Ga2Al5P7 (R3m), -2% uniaxial strain along [11-20] by DFT (PBEsol) -> mean electron effective mass 0.34 electron masses
SiClF₃ (Cmc2₁), at 3 GPa by HSE06+D3 -> mean electron effective mass 0.54 electron masses
Ba3CaHf2O8 (P-3m1) by DFT (PBEsol) -> mean electron effective mass 0.42 electron masses
Mg₃Al₂SiO₈ (Cm), -0.5% biaxial strain in the (010) plane by HLE16 -> mean electron effective mass 0.46 electron masses
LiLu₂NbO₆ (P2₁/c) by DFT (PBEsol) -> mean electron effective mass 1.22 electron masses
Cd5ZnSTe5 (Pmm2) by DFT (PBEsol) -> mean electron effective mass 0.06 electron masses
CaHfSiO₅ (C2/c) by r2SCAN meta-GGA -> mean electron effective mass 0.75 electron masses
Li₄Sc₃InTe₈ (C2/m) by MS1 (remark: doubtful: the gap is so narrow that the bands may be inverted) -> mean electron effective mass 0.17 electron masses
C₈H₆Se₂ (P2₁/c), at 1 GPa by r2SCAN+D3(BJ) (remark: doubtful: two programs disagree under rVV10) -> mean electron effective mass 1.97 electron masses
Pb₃ZnSTe₃ (R3m) by HSE06 hybrid DFT -> mean electron effective mass 0.47 electron masses
MgIn2HfO6 (R-3), -1.5% uniaxial strain along [1-100] by HSE06 hybrid DFT -> mean electron effective mass 0.36 electron masses
CdSnO₃ (R3̄), at 10 GPa by DFT (PBEsol) -> mean electron effective mass 0.19 electron masses
monoclinic HfO₂, -2.25% biaxial strain in the (001) plane by mBJ -> mean electron effective mass 1.39 electron masses
LaHfNO₂ (Pmma) by r2SCAN+rVV10 -> mean electron effective mass 0.54 electron masses
C9H8ClNO3 (P-1), at 1.5 GPa by rVV10 -> mean electron effective mass 2.51 electron masses
CO2 (Pa-3), +3% uniaxial strain along [110] by r2SCAN+rVV10 -> mean electron effective mass 0.71 electron masses
SnZrTi₂O₈ (P422) by mTASK -> mean electron effective mass 0.68 electron masses
Li₂SnGeS₄ (Cm), -1.5% biaxial strain in the (100) plane by LAK (remark: doubtful) -> mean electron effective mass 0.57 electron masses
C₄H₁₂Br₄FeAs (F4̄3m), at 3 GPa by DFT-LDA -> mean electron effective mass 6.78 electron masses
C₆H₆O₄ (P2₁), at 4 GPa by optB88-vdW -> mean electron effective mass 1.81 electron masses
Hf2ZrGeO8 (Cmmm) by r2SCAN meta-GGA -> mean electron effective mass 0.74 electron masses
CsK₂Ag₃C₆ (C2/m) by DFT (PBEsol) -> mean electron effective mass 0.50 electron masses
NaCu₂VS₄ (P4̄2m) by TM -> mean electron effective mass 3.06 electron masses
Sc6S2OSe6 (Imm2) by HLE16 -> mean electron effective mass 4.03 electron masses